{"formula": "Sr2Ga2S5", "sg": "Pbca", "case": "(001) surface, ending in half a plane of Sr over half a plane of Sr and S", "xc": "r²SCAN", "surface energy σ [J m-2]": 0.65}
{"formula": "ordered PbZr0.5Ti0.5O3", "sg": "R3m", "case": "interstitial ruthenium atom", "xc": "HSE", "remark": "further charges may be stable", "emission FWHM at 300 K for hole capture in charge state +1 [eV]": 0.47}
{"formula": "iron trifluoride (FeF3)", "sg": "Pm-3m", "case": "(100)-oriented surface, a half layer of F termination above FeF2, from the bulk band edges", "xc": "HSE", "IP [eV]": 11.78}
{"formula": "lithium magnesium osmium hydride (LiMg4Os2H13)", "sg": "P63/mmc", "case": "scandium-for-magnesium substitution, 4f site (1/3, 2/3, 0.55), chemical potentials fixed by the decomposition products", "xc": "r2SCAN with HSE06 band edges", "remark": "further charges may be stable", "defect formation energy at mid-gap [eV]": -0.35}
{"formula": "La4ZnIn3", "sg": "P4/mmm", "case": "(110) surface, ending in La4ZnIn3 over La4ZnIn3", "xc": "r²SCAN", "Δz of surface La (positive away from the slab center) [angstrom]": 0.13, "Δz of surface In (positive away from the slab center) [angstrom]": -0.21, "Δz of surface Zn (positive away from the slab center) [angstrom]": -0.27}
{"formula": "chalcopyrite-type ZGP", "case": "germanium-site vacancy", "xc": "r2SCAN with HSE06 band edges", "remark": "further charges may be stable", "(3−/4−) charge transition level above the VBM [eV]": 1.81, "(3−/4−) charge transition level below the CBM [eV]": 0.08}
{"formula": "Dy2Au2In intermetallic", "sg": "P4/mbm", "case": "(100)-oriented surface, a half layer of In termination above Au", "xc": "r²SCAN", "tensile surface stress τ averaged over in-plane directions [N/m]": 1.8}
{"formula": "Al4GeO8", "sg": "C2/m", "case": "(20-1) surface, ending in O over Al, from the bulk band edges", "xc": "HSE", "IP [eV]": 10.25}